Simulation summary

PtS₃SeTi [No. 8] | rVV10 | shear modulus (Hill average): 23.24 GPa | Young's modulus (Hill average): 59.06 GPa | Poisson's ratio (Hill average): 0.270
AgCuMnS₄Si [No. 82] | HSE06 | shear modulus (Hill average): 23.86 GPa | Young's modulus (Hill average): 64.08 GPa | largest spin moment on one atom: 4.508 μB | energy of mixing from Cu2MnSiS4 and Ag2MnSiS4 in the I-42m structure: 6.858 meV/atom | Poisson's ratio (Hill average): 0.343 | longitudinal speed of sound in a polycrystal: 5.043 km/s
Ba2NiB2O6 [C2/m] | SevenNet-l3i5 (machine-learned potential) | shear modulus (Hill average): 33.73 GPa | Young's modulus (Hill average): 87.21 GPa | Poisson's ratio (Hill average): 0.293 | longitudinal speed of sound in a polycrystal: 4.710 km/s | transverse speed of sound in a polycrystal: 2.550 km/s | elastic Debye temperature: 359.2 K
Ag₃Al₂B₂NaS₈ [No. 5] | MACE-MPA-0 (machine-learned potential) | shear modulus (Hill average): 22.14 GPa | Young's modulus (Hill average): 59.84 GPa | highest zone-centre vibration of the computed cell: 576.3 cm⁻¹ | Poisson's ratio (Hill average): 0.351 | longitudinal speed of sound in a polycrystal: 5.141 km/s | transverse speed of sound in a polycrystal: 2.462 km/s
Co6Ni3Cu [Amm2] | SevenNet-0 (machine-learned potential) | shear modulus (Hill average): 65.28 GPa | Young's modulus (Hill average): 172.8 GPa | Poisson's ratio (Hill average): 0.324 | longitudinal speed of sound in a polycrystal: 5.280 km/s | transverse speed of sound in a polycrystal: 2.694 km/s | elastic Debye temperature: 404.7 K
BaGeO₄Sr [No. 11] | MACE-MPA-0 (machine-learned potential) | shear modulus (Hill average): 16.11 GPa | Young's modulus (Hill average): 43.66 GPa | Poisson's ratio (Hill average): 0.355
Sc10Ga3As3 [P-62m] | PBEsol | shear modulus (Hill average): 65.83 GPa | Young's modulus (Hill average): 158.1 GPa | elastic constant C11: 195.8 GPa | elastic constant C12: 55.50 GPa | elastic constant C13: 37.85 GPa | elastic constant C33: 148.7 GPa
Br₃ClCs₂Mg [No. 71] | PBEsol | shear modulus (Hill average): 7.93 GPa | Young's modulus (Hill average): 20.79 GPa | highest zone-centre vibration of the computed cell: 225.8 cm⁻¹ | energy of mixing from Cs2MgCl4 and Cs2MgBr4 in the I4/mmm structure: -4.359 meV/atom | Poisson's ratio (Hill average): 0.311 | longitudinal speed of sound in a polycrystal: 2.713 km/s